Calculated properties

| Formula | Space group | Case | Functional | Remark | Result |
|---|---|---|---|---|---|
| boron carbide (B₁₃C₂) | - | +1.5% biaxial strain in the (10-10) plane, other dimensions held | r²SCAN | - | D(E) averaged from about 0.4 eV below to about 0.4 eV above EF 0.202 states/eV per atom; strain energy 5.695 meV per atom; average in-plane normal stress (+ tensile, − compressive) 8.252 GPa |
| ScGe₂TaO₆ | Fm3̄m | - | MACE-MPA-0 (machine-learned potential) | without LO-TO splitting | ω_max(Γ) 864 cm-1 |